Calculated properties

When the gas-phase ion-pair formation e⁻ + TiEtCl3 → TiCl3⁻ + C2H5⁺ + e⁻ is calculated with CCSD(T)//ωB97X-D3(BJ) (remark: not checked against measurements; some of this molecule's thresholds have a large triples correction), the thermochemical threshold energy at 0 K is 8.44 eV.
We ran ωB97M-V//ωB97X-D3(BJ) on the gas-phase dissociative ionization e⁻ + Mo(EtCp)2H → Mo(EtCp)H + EtCp⁺ + 2 e⁻ (remark: not checked against measurements; a ground state's spin is unsure) and found that its thermochemical threshold energy at 0 K is 12.92 eV.
We ran B2GP-PLYP-D3(BJ)//ωB97X-D3(BJ) on the gas-phase ion-pair formation e⁻ + SnMe3(CH2SiMe3) → SnMe2(CH2SiMe3)⁺ + CH3⁻ + e⁻ (remark: not checked against measurements) and found that its thermochemical threshold energy at 0 K is 8.92 eV.
We ran r²SCAN-D4//ωB97X-D3(BJ) on the gas-phase ion-pair formation e⁻ + Ga(O)Me → GaO⁻ + CH3⁺ + e⁻ (remark: not checked against measurements) and found that its thermochemical threshold energy at 0 K is 10.44 eV.
We ran r²SCAN-D4//ωB97X-D3(BJ) on the gas-phase ion-pair formation e⁻ + AlH3(thf) → AlH2(thf)⁺ + H⁻ + e⁻ (thf: tetrahydrofuran) (remark: not checked against measurements) and found that its thermochemical threshold energy at 0 K is 8.00 eV.
When MoOS⁺ formation from gas-phase MoOS2 (e⁻ + MoOS2 → MoOS⁺ + S + 2e⁻) is calculated with ωB97M-V//ωB97X-D3(BJ) (remark: not checked against measurements), the thermochemical threshold energy at 0 K is 12.31 eV.
We ran CCSD(T)//ωB97X-D3(BJ) on the gas-phase dissociative ionization e⁻ + GaH(OH2) → Ga(OH2) + H⁺ + 2 e⁻ (remark: not checked against measurements) and found that its thermochemical threshold energy at 0 K is 16.47 eV.
We ran r²SCAN-D4//ωB97X-D3(BJ) on the gas-phase dissociative electron attachment e⁻ + HfCp(NH2) → HfCp + NH2⁻ (remark: not checked against measurements) and found that its thermochemical threshold energy at 0 K is 3.88 eV.
We ran r²SCAN-D4//ωB97X-D3(BJ) on dissociative electron capture by gaseous BiOCl to give BiCl + O⁻ (remark: not checked against measurements) and found that its thermochemical threshold energy at 0 K is 2.00 eV.
We ran PBE0-D3(BJ)//ωB97X-D3(BJ) on the gas-phase dissociative electron attachment e⁻ + CuCl(CNMe) → CuCl⁻ + CNMe (CNMe: methyl isocyanide) (remark: not checked against measurements) and found that its thermochemical threshold energy at 0 K is 0.92 eV.
We ran ωB97M-V//ωB97X-D3(BJ) on dissociative electron capture by gaseous IrF3Cl to give IrF3 + Cl⁻ (remark: not checked against measurements) and found that its thermochemical threshold energy at 0 K is -0.81 eV.
We ran PBE0-D3(BJ)//ωB97X-D3(BJ) on the gas-phase ion-pair formation e⁻ + MoOCl(OEt) → MoO(OEt)⁺ + Cl⁻ + e⁻ (remark: not checked against measurements) and found that its thermochemical threshold energy at 0 K is 8.39 eV.
When dissociative electron attachment to gas-phase SnF2(NH2)2 yielding SnF(NH2)2⁻ + F is calculated with CCSD(T)//ωB97X-D3(BJ) (remark: not checked against measurements), the thermochemical threshold energy at 0 K is 2.35 eV.
We ran CCSD(T)//ωB97X-D3(BJ) on the gas-phase dissociative ionization e⁻ + AlHEt → AlEt⁺ + H + 2 e⁻ (remark: not checked against measurements) and found that its thermochemical threshold energy at 0 K is 9.54 eV.
When the production of NH2⁻ plus IrCl3 by dissociative attachment of a free electron to vapor-phase IrCl3(NH2) is calculated with CCSD(T)//ωB97X-D3(BJ) (remark: not checked against measurements), the thermochemical threshold energy at 0 K is 1.93 eV.
When dissociative electron capture by gaseous WF2Cl2 to give WFCl2 + F⁻ is calculated with CCSD(T)//ωB97X-D3(BJ) (remark: not checked against measurements), the thermochemical threshold energy at 0 K is 1.59 eV.
We ran B2GP-PLYP-D3(BJ)//ωB97X-D3(BJ) on the gas-phase dissociative ionization e⁻ + TaF5(OMe2) → TaF4(OMe2) + F⁺ + 2 e⁻ (remark: not checked against measurements) and found that its thermochemical threshold energy at 0 K is 23.73 eV.
When the gas-phase dissociative ionization e⁻ + AlF3 → AlF2⁺ + F + 2 e⁻ is calculated with ωB97M-V//ωB97X-D3(BJ) (remark: not checked against measurements), the thermochemical threshold energy at 0 K is 15.22 eV.
We ran CCSD(T)//ωB97X-D3(BJ) on the process CHF2CH2(g) + e⁻ → C2H3F(g) + F⁺(g) + 2e⁻ (parent molecule: 2,2-difluoroethyl radical) (remark: not checked against measurements) and found that its thermochemical threshold energy at 0 K is 19.55 eV.
We ran CCSD(T)//ωB97X-D3(BJ) on dissociative electron capture by gaseous SeO2Br2 to give SeOBr2 + O⁻ (remark: not checked against measurements) and found that its thermochemical threshold energy at 0 K is 0.93 eV.
We ran B2GP-PLYP-D3(BJ)//ωB97X-D3(BJ) on dissociative electron ionisation of isolated SnH2Cl to SnHCl⁺ + H + 2e⁻ (cation rearranged) (remark: not checked against measurements) and found that its thermochemical threshold energy at 0 K is 9.94 eV.
When the gas-phase DEA channel C2F5Br + e⁻ → CF2Br⁻ + CF3 (parent molecule: bromopentafluoroethane) is calculated with r²SCAN-D4//ωB97X-D3(BJ) (remark: not checked against measurements), the thermochemical threshold energy at 0 K is 1.44 eV.
We ran CCSD(T)//ωB97X-D3(BJ) on BH(SiH3)⁺ formation from gas-phase BH2(SiH3) (e⁻ + BH2(SiH3) → BH(SiH3)⁺ + H + 2e⁻) (remark: not checked against measurements) and found that its thermochemical threshold energy at 0 K is 11.80 eV.
We ran CCSD(T)//ωB97X-D3(BJ) on the process VI2(g) + e⁻ → VI(g) + I⁺(g) + 2e⁻ (remark: not checked against measurements; includes a large, rough spin-orbit shift) and found that its thermochemical threshold energy at 0 K is 13.67 eV.
When the gas-phase DEA channel SnH3(SiH3) + e⁻ → SnH3⁻ + SiH3 is calculated with B2GP-PLYP-D3(BJ)//ωB97X-D3(BJ) (remark: not checked against measurements), the thermochemical threshold energy at 0 K is 1.04 eV.
When the gas-phase dissociative electron attachment e⁻ + InMe(acac) → In(acac) + CH3⁻ (acac: acetylacetonato) is calculated with B2GP-PLYP-D3(BJ)//ωB97X-D3(BJ) (remark: not checked against measurements), the thermochemical threshold energy at 0 K is 0.66 eV.
We ran B2GP-PLYP-D3(BJ)//ωB97X-D3(BJ) on the gas-phase dissociative ionization e⁻ + VO(OiPr)2 → VO(OiPr)⁺ + OiPr + 2 e⁻ (remark: not checked against measurements) and found that its thermochemical threshold energy at 0 K is 11.83 eV.
We ran CCSD(T)//ωB97X-D3(BJ) on the gas-phase ion-pair dissociation e⁻ + CHI3 → CHI2⁺ + I⁻ + e⁻ (remark: not checked against measurements) and found that its thermochemical threshold energy at 0 K is 6.66 eV.
When the gas-phase dissociative ionization e⁻ + Si(SiMe3)F2 → Si(SiMe3)F + F⁺ + 2 e⁻ is calculated with PBE0-D3(BJ)//ωB97X-D3(BJ) (remark: not checked against measurements), the thermochemical threshold energy at 0 K is 23.04 eV.
We ran ωB97M-V//ωB97X-D3(BJ) on the gas-phase dissociative electron attachment e⁻ + InMe2(NEtMe) → InMe2⁻ + NEtMe (remark: not checked against measurements) and found that its thermochemical threshold energy at 0 K is 1.44 eV.
We ran ωB97M-V//ωB97X-D3(BJ) on the gas-phase ion-pair dissociation e⁻ + WBr4 → WBr3⁺ + Br⁻ + e⁻ (remark: not checked against measurements; a ground state's spin is unsure) and found that its thermochemical threshold energy at 0 K is 8.01 eV.
We ran ωB97M-V//ωB97X-D3(BJ) on the gas-phase dissociative ionization e⁻ + CrMe → Cr⁺ + CH3 + 2 e⁻ (remark: not checked against measurements) and found that its thermochemical threshold energy at 0 K is 8.74 eV.